DFT results

r2SCAN run on La2PtGe2 (C2/m) finished: single-crystal elastic constant C44 = 47.8 GPa, single-crystal elastic constant C55 = 40.8 GPa, single-crystal elastic constant C66 = 33.3 GPa, single-crystal elastic constant C15 = -8.3 GPa, single-crystal elastic constant C25 = -10.4 GPa, single-crystal elastic constant C35 = -21.2 GPa
r²SCAN+rVV10 run on C₆H₁₀CuN₈O₆ (P1̄) finished: single-crystal elastic constant C24 = -8.7 GPa, single-crystal elastic constant C25 = 3.0 GPa, single-crystal elastic constant C26 = 8.3 GPa, single-crystal elastic constant C34 = -18.9 GPa, single-crystal elastic constant C35 = 13.0 GPa, single-crystal elastic constant C36 = 6.1 GPa
r2SCAN run on MgRhTe (F4̄3m) finished: N_4d(EF) of Rh in states/(eV·Rh atom) = 0.75, N_5s(EF) of Te in states/(eV·Te atom) = 0.050, N_5p(EF) of Te in states/(eV·Te atom) = 0.47
r²SCAN shifted to the HSE06 gap run on Ag₂SnSiS₄ (Pmn2₁) finished: calculated absorption onset relative to the band gap = 0.52 eV, absorption threshold for vertical transitions at α = 10 μm⁻¹ = 3.05 eV, absorption coefficient at 589 nm from direct transitions = 0.00 per μm, ideal solar conversion efficiency of a 0.5 micron thick PV cell without phonon-assisted absorption = 4.4 %
r2SCAN run on Rb₂Pd(IO₃)₆ (R3̄) finished: occupation n_2p per O atom = 4.9, centroid of the occupied O 2p PDOS (E_VBM = 0) = -2.22 eV
r²SCAN+rVV10 run on NaH2ICl8 (C2/m) finished: calculated minimum direct band gap with spin-orbit coupling = 2.46 eV
r²SCAN+rVV10 shifted to the HSE06 gap run on Na₃LaNd₂Te₆ (C2/m) finished: long-wavelength refractive index = 2.62, high-frequency dielectric constant = 6.89, index of refraction n for 589 nm light = 3.00, birefringence Δn at long wavelengths = 0.157, optical anisotropy Δn (589 nm) = 0.275, absorption threshold for vertical transitions at α = 1 μm⁻¹ = 2.69 eV
r²SCAN + SOC run on FeCo₂Ir₉ (P4/mmm) finished: magnetocrystalline anisotropy energy per unit volume = 3.58 MJ/m³, magnetocrystalline anisotropy (MCA) = 1.2 meV per magnetic atom
r2SCAN run on CaLa₂Si₂ (P4/mbm) finished: absorptive part of the interband relative permittivity at 0.5 eV = 8.6, absorptive part of the interband relative permittivity at 0.75 eV = 8.9, absorptive part of the interband relative permittivity at 1 eV = 15, absorptive part of the interband relative permittivity at 1.25 eV = 17, absorptive part of the interband relative permittivity at 1.5 eV = 20, absorptive part of the interband relative permittivity at 2 eV = 20
r2SCAN run on Hf₂Ir₅Ga (Pbam) finished: volume = 15.4 Å³ per atom
r2SCAN run on YMgCu₂ (P6₃/mmc) finished: shear modulus G = 28.4 GPa, elastic modulus = 75.8 GPa, lateral contraction ratio ν = 0.33, theoretical density = 5.39 g/cm^3, inverse volume compressibility = 75.9 GPa, universal elastic anisotropy index = 0.14
r²SCAN+rVV10 run on C6H15N3OP2 (P-3) finished: K0 = 13 GPa